Simulation summary

## Zr (Fm-3m)
r²SCAN results
lattice constant a: 4.536 Å
density: 6.493 g/cm³
mean distance to the nearest neighbour: 3.207 Å
shortest distance between two atoms: 3.207 Å
lab value: Zr (hcp, P63/mmc): density = 6.49 g/cm³ (298 K)

## tetragonal Al1 Hf1 Nb1 O6 (P42nm)
HSE results
lattice constant a: 4.657 Å
lattice constant c: 9.113 Å

## cubic Ca2 H6 Ru1 (Fm-3m)
r²SCAN results
lattice constant a: 7.185 Å
lab value: a = 7.24 Å (fluorite-type metal lattice, X-ray powder diffraction)

## MnCo2Sn (P4/mmm)
GGA-PBEsol results
lattice constant a: 4.064 Å
lattice constant c: 3.135 Å

## tetragonal Bi2 La7 N2 Sb1 (I4/mmm), As-for-Bi substitution (As_Bi), 1 in 4
r²SCAN results
lattice constant a: 5.028 Å
lattice constant c: 26.74 Å
mean distance from the doped site to its 9 nearest neighbours: 3.468 Å
change in volume per atom: -1.774 %

## MgScCrS4 (Imma), Hf substituting for Sc, 1 in 4
r²SCAN results
lattice constant a: 7.387 Å
lattice constant b: 7.430 Å
lattice constant c: 10.38 Å
mean distance from the doped site to its 6 nearest neighbours: 2.542 Å
change in volume per atom: 0.567 %

## monoclinic Ca1 Ge1 Pt1 (P21/c)
r²SCAN results
lattice constant a: 6.051 Å
lattice constant b: 5.926 Å
lattice constant c: 7.861 Å
density: 8.211 g/cm³
mean distance to the nearest neighbour: 2.604 Å
β of the conventional cell: 118.0 °

## Mg5MnPt6 (Immm)
r²SCAN results
lattice constant a: 4.189 Å
lattice constant b: 7.009 Å
lattice constant c: 12.56 Å

## orthorhombic Al7 Ca1 Ni5 (Imm2)
r²SCAN results
lattice constant a: 4.966 Å
lattice constant b: 8.592 Å
lattice constant c: 8.430 Å

## Sn3Ge2S5Se5 (P1), P substituting for S (site 2 of 5), 1 in 10
r²SCAN+D3(BJ) results
lattice constant a: 3.658 Å
lattice constant b: 8.748 Å
lattice constant c: 11.37 Å
mean distance from the doped site to its 3 nearest neighbours: 2.536 Å
change in volume per atom: -0.659 %

## PdAsS (P213), Te substituting for S, 1 in 8
r²SCAN results
lattice constant a: 6.047 Å
mean distance from the doped site to its 4 nearest neighbours: 2.614 Å
change in volume per atom: 2.791 %

## monoclinic Co3 Mn2 Ni3 Pt4 (P2/m), Ir-for-Pt substitution (Ir_Pt) (site 3 of 3), 1 in 16
GGA-PBEsol results
lattice constant a: 5.251 Å
lattice constant b: 2.658 Å
lattice constant c: 10.96 Å
mean distance from the doped site to its 12 nearest neighbours: 2.588 Å
change in volume per atom: -0.398 %

## rhombohedral perovskite LaGaO3
HSE results
lattice constant a: 5.530 Å
lattice constant c: 13.33 Å
lab value: a = 5.543, c = 13.437 Å (trigonal)

## monoclinic ordered Hg0.5Zn0.5Se0.25Te0.75 (Pm)
r²SCAN results
lattice constant a: 7.639 Å
lattice constant b: 4.403 Å
lattice constant c: 14.66 Å

## rhombohedral Al1 Cu2 Sc4 Zn1 (R-3m)
r²SCAN results
lattice constant a: 4.674 Å
lattice constant c: 22.90 Å
density: 4.590 g/cm³
mean distance to the nearest neighbour: 2.825 Å
shortest distance between two atoms: 2.802 Å

## 4H(b)-TaSe2, Ru-for-Ta substitution (Ru_Ta) (site 2 of 2), 1 in 12
r²SCAN+D3(BJ) results
lattice constant a: 3.451 Å
lattice constant c: 25.31 Å
mean distance from the doped site to its 6 nearest neighbours: 2.534 Å
change in volume per atom: -0.348 %